Simulation summary

| formula | space group | functional | remark | polycrystalline longitudinal sound velocity [km s⁻¹] | transverse elastic wave velocity in the polycrystal [km s⁻¹] | θ_D from the mean sound velocity [K] |
|---|---|---|---|---|---|---|
| TaNb3W8 | Cm | PBEsol | - | 5.160 | 2.720 | 357.7 |
| V6AlFeN2 | Amm2 | PBEsol | - | 7.489 | 3.818 | 568.8 |
| NaAg3ZrSe4 | P-43m | HSE06 | - | 2.989 | 1.505 | 164.5 |
| GaB3N4 | P-43m | MACE-MPA-0+D3(BJ) (machine-learned potential) | - | 11.15 | 6.589 | 1133 |
| NbCoPb | F-43m | r²SCAN | - | 4.748 | 2.486 | 315.0 |
| Fe2CoPt3 | P2/m | PBEsol | - | 4.922 | 2.642 | 370.8 |
| ScZr3O | Pm-3m | MACE-MPA-0 (machine-learned potential) | - | 5.562 | 3.123 | 388.8 |
| MgLiCuSiSTe3 | P1 | PBEsol | - | 3.921 | 1.970 | 222.9 |
| Mn3ReAl2 | Amm2 | PBEsol | doubtful: it relaxed to a cell whose proportions differ from the given one's by over 8% | 6.708 | 3.853 | 556.1 |
| InGa5Al2P2As6 | Fmm2 | PET-OMat-S (machine-learned potential) | - | 5.003 | 2.889 | 332.6 |
| Fe6Pt5Ni | Immm | PBEsol | - | 5.055 | 2.706 | 382.6 |
| Ga3AlSbAs3 | Amm2 | MACE-MPA-0 (machine-learned potential) | - | 4.435 | 2.415 | 273.8 |